First-principles data

Zr3AlO [Pm-3m] | r²SCAN | shear modulus 5 GPa | Young's modulus (Y) 16 GPa
Sc2B2O [R-3m] | r²SCAN | shear modulus 169 GPa | Young's modulus (Y) 392 GPa
MgTa4N3 [R-3m] | r²SCAN | shear modulus 143 GPa | Young's modulus (Y) 363 GPa
Zr6Re6AlSi5 [P-62m] | GGA-PBEsol | shear modulus 128 GPa | Young's modulus (Y) 322 GPa